Calculated properties

According to HSE, Co4Ag4CuRu3 (Cm) (remark: doubtful: it includes the strain energy of another functional's geometry) has an alloy formation enthalpy from the P2/m parent compounds CoAgCu and CoAgRu of 27.73 meV atom⁻¹.
According to EAM (force field), a (1 1 0) slab of CoMoTa₂ (P4/mmm) (8.9 Å film) has an E_surf of 2.14 J/m².
According to HSE, the Si_Zn defect in tetragonal spinel O₄V₂Zn (1 in 4) (remark: not the ground state; doubtful: it includes the strain energy of another functional's geometry) has an energy of substitution of -0.81 eV.
According to HSE, Te substituting for Sb in Fr3K2AgSb2 (R-3m) (1 in 8) (remark: doubtful: it includes the strain energy of another functional's geometry) has an energy of substitution of -0.39 eV.
According to SCAN+rVV10, the Pb_In defect in In₂Ni₄Sr (I4/mcm) (1 in 8) has a DOS near EF (about ±0.4 eV) of 0.904 states/eV per atom.
According to HSE, the neutral Si_Mo defect (site 2 of 4) in C₅Mo₄SiW₂ (P3m1) (48-atom cell) has a DOS near EF (about ±0.4 eV) of 0.252 states/eV per atom.
At the HSE level, the neutral V_O defect in Br₂Hg₅O₄ (Ibam) (44-atom cell, from the pure elements) (remark: doubtful: it includes the strain energy of another functional's geometry) shows an E_form of 0.96 eV.
According to HSE, the Ge_As defect (site 1 of 4) in As₄GaIn₅Sb₂ (P3m1) (1 in 12) has a calculated HOMO-LUMO gap of 0.000 eV.
According to r²SCAN, CaPtSi (P213) has a DOS near EF (about ±0.4 eV) of 0.246 states/eV per atom, a G_VRH of 21.48 GPa, a polycrystalline Young's modulus (Hill) of 59.79 GPa, a single-crystal elastic constant C11 of 106.3 GPa, a single-crystal elastic constant C12 of 84.48 GPa and a single-crystal elastic constant C44 of 33.72 GPa.
At the r²SCAN level, the (100) surface of Ta7Nb (I4/mmm) (4.6 Å film) shows a DOS near EF (about ±0.2 eV) of 1.408 states/eV per atom.
According to WC, a (1 0 0) slab of MnNi₂Zn (I4/mmm) (5.6 Å film) (remark: doubtful: it includes the strain energy of another functional's geometry) has an E_surf of 2.46 J/m².
At the r²SCAN level, Ag₉Cu (P4/m) shows a DOS near EF (about ±0.2 eV) of 0.260 states/eV per atom.
At the GAM level, V13Pd3 (Amm2) shows a DOS near EF (about ±0.4 eV) of 1.098 states/eV per atom.
At the r2SCAN+SOC level, a (10-10) slab of Al₃AuGe₂Y₃ (P-62m) (6.0 Å film) shows a DOS near EF (about ±0.2 eV) of 0.213 states/eV per atom.
According to GGA-PBEsol, Al₃Sn₃Zn₆Zr₄ (Fmmm) (remark: doubtful) has an alloy formation enthalpy from the Pmmm parent compounds Zr₂Zn₃Al₃ and Zr₂Zn₃Sn₃ of -30.14 meV atom⁻¹.
According to GGA-PBEsol, the neutral Liᵢ defect in half-Heusler AuErSn (24-atom cell) (remark: doubtful: the run may have ended in a false, metastable or unconverged electronic or spin state) has a DOS near EF (about ±0.4 eV) of 1.913 states/eV per atom.
At the MS1 level, Ca₅MgSe₆ (P-62m) (remark: doubtful: the cell and its end members may not have kept one structure) shows an alloy formation enthalpy from the P63mc parent compounds MgSe and CaSe of 29.21 meV atom⁻¹.
According to r²SCAN, a (1 0 1) slab of Hf₅NbRu₄ (P4/mmm) (12.6 Å film) has an average nearest-neighbour interatomic distance of 2.718 Å, a slab thickness between the outermost nuclei of 11.95 Å and a minimum distance between any two atoms of 2.560 Å.
At the rVV10 level, a sheet of ReOF2 (C2/m) (1 layer) shows an energy of cleavage of 0.31 J/m².
According to r²SCAN, a (0 0 1) slab of B19 IrW (Pmma) (4.8 Å film) has a WF of 5.15 eV.
At the AM05 level, the Se_Sb defect (site 2 of 2) in ordered In₀.₇₅Al₀.₂₅As₀.₅Sb₀.₅ (P3m1) (1 in 8) (remark: doubtful: it includes the strain energy of another functional's geometry) shows an energy of substitution of -0.51 eV.
According to GGA-PBEsol, Au₄In₂Sb (R-3m) (remark: doubtful: it relaxed to a cell whose proportions differ from the given one's by over 8%) has an average volume per atom of 21.2 A^3/atom.
According to SevenNet-l3i5 (machine-learned potential), the neutral V_La defect (next to 2 P, 1 Rh and 3 S) in La₆P₂RhS₃ (C2/m) (36-atom cell, from the pure elements) has an E_form of 3.54 eV.
According to GGA-PBEsol, the Ga_In defect in InPb₃Zr₅ (P6₃/mcm) (1 in 4) has a DOS near EF (about ±0.4 eV) of 0.664 states/eV per atom.
At the r2SCAN+SOC level, the neutral V_Si defect (next to 4 Ge, 1 Mo, 1 Si and 4 W) in ordered W₀.₅Mo₀.₅Ge₀.₅Si₁.₅ (P4/mmm) (48-atom cell) shows a DOS near EF (about ±0.4 eV) of 0.253 states/eV per atom.
At the GGA-PBEsol level, a (1 1 0) slab of IS₂SbSr (P2₁/m) (8.4 Å film) (remark: doubtful: the cells may differ in a second way, such as a distortion that only some of them made, so their differences needn't come from the stated change) shows an E_surf of 0.17 J/m².
At the r2SCAN-L level, Mo₄Nb (I4/m) shows a DOS near EF (about ±0.2 eV) of 0.533 states/eV per atom.
At the r²SCAN level, the Ga_Al defect in Al₃SnSr₂ (R-3m) (1 in 12) shows a DOS near EF (about ±0.4 eV) of 0.383 states/eV per atom.
According to HSE12, Bi₁₆HfIn₁₅ (I-4m2) has a DOS near EF (about ±0.4 eV) of 0.273 states/eV per atom.
At the GGA-PBEsol level, the Ge_Sb defect (site 2 of 4) in ordered In₀.₈Al₀.₂As₀.₂Sb₀.₈ (Imm2) (1 in 12) shows an energy of substitution of 0.71 eV.
At the r2SCAN+D3(BJ)-ATM level, the (110) surface of Hf2Pt2GaBi (I-42d) (6.7 Å film) shows a WF of 4.18 eV.
According to GGA-PBEsol, the neutral Fᵢ defect in O₄Rb₂Te (I4/mmm) (35-atom cell) has a total spin moment ms of the cell of 1 μB and a largest local magnetic moment (spin contribution) of 0.129 μB.